Simulation summary

## InGaZnO4 in the amorphous state, O atom (neighbours Ga at 1.89 Å (which has 4 O), Ga at 1.91 Å (5 O), Zn at 2.02 Å (4 O); 2.48 Å from the defect) at interstitial H (charge -1; as H on metal; nearest metals Zn at 1.6 Å, Ga at 1.7 Å, Zn at 3.0 Å, Zn at 3.2 Å and Ga at 3.3 Å)
HSE06 on r2SCAN geometries results
remark: such values missed their lab check; a learned potential made the glass; usually not the lowest form at this charge
¹⁷O quadrupole coupling C_Q (eQV_zz/h): 5.60 MHz
quadrupolar asymmetry: 0.14